Computed values

According to HSE06 hybrid DFT, interstitial F next to interstitial F in 4H-SiC (space group P63mc) (4H polytype, charge -1, spin 1/2, about Cs symmetry, nucleus: F with 1 Si at 1.70 Å, part of the defect, 2.21 Å from the atom with the most spin, mean of 2 alike) (remark: this charge is never the stable one) has a Voronoi spin population of the atom of 0.044 electrons, a s-projected spin magnetization within the atom's PAW sphere of 0.003 electrons and a p-orbital spin population in the atom's PAW sphere of 0.029 electrons.